Calculated properties

We ran DFT-r2SCAN on In3Ir2TiZr2 [Amm2] and found that its C11 is 182 GPa, its C12 is 101 GPa, its C13 is 97.5 GPa, its C22 is 222 GPa, its C23 is 110 GPa and its C33 is 238 GPa.
We ran r2SCAN+rVV10 on Au3CsP2Rb2 [R-3m] and found that its magnitude of e²qQ/h at the Rb site is 2.15 MHz, its Rb NQR frequency ν_NQR (highest line) is 1.07 MHz, its main component V_zz of the EFG tensor at P is -1.27 ×10²¹ V/m² and its quadrupole asymmetry parameter for phosphorus is 0.00.
When C6H6BNO4 [P21/c] is calculated with r2SCAN+rVV10, the magnitude of e²qQ/h at the N site is 1.39 MHz and the N NQR frequency ν_NQR (highest line) is 1.09 MHz.
We ran DFT-r2SCAN on Ir2NiPt [Pmm2] and found that its abs. cross section per particle volume (small sphere in water, 400–700 nm) is 8.2 μm²/μm³ and its abs. cross section per particle volume (small sphere in water, 700–1350 nm) is 1.8 μm²/μm³.
When Br4CsOOs [C2/m] is calculated with r2SCAN+rVV10, the volume per atom is 27 Å^3/atom.
We ran DFT-r2SCAN on ScZn12 [I4/mmm] and found that its Sc 3d orbital occupancy per atom is 2.4, its occupied Sc 3d band centre relative to E_F is -1.60 eV, its Zn 3d orbital occupancy per atom is 10 and its occupied Zn 3d band centre relative to E_F is -7.92 eV.
When CaO8P2Si [C2/m] is calculated with DFT-r2SCAN, the electron effective mass along the b axis is 0.51 m_e, the electron effective mass along a direction 3° from the reciprocal axis c* is 0.52 m_e and the electron effective mass in a direction tilted 3 degrees from the a axis is 0.61 m_e.
When K3PrSe6Tb2 [C2/m] is calculated with r2SCAN+rVV10, the ΔE(VB1–VB2) is 0.00 eV.
When C22H27Cl2NPb [C2] is calculated with r2SCAN+rVV10 shifted to the HSE06 gap, the principal index of refraction at λ = 589 nm with vibration direction 21° from c is 1.79, the refractive index at 589 nm for light polarized along b is 1.82 and the refractive index at 589 nm in a direction 63° from the a axis is 1.83.
When Y2ScZr3N6 [C2/m] is calculated with DFT-r2SCAN, the B_0 is 221 GPa.
We ran r2SCAN+rVV10 on αII-O5PV and found that its Bader partial charge averaged over V sites is 2.38 e, its Bader partial charge averaged over P sites is 3.92 e and its Bader partial charge averaged over O sites is -1.26 e.
When BeF4H8N2 [Pnma] is calculated with r2SCAN+rVV10, the E_form is -1.5 eV per atom.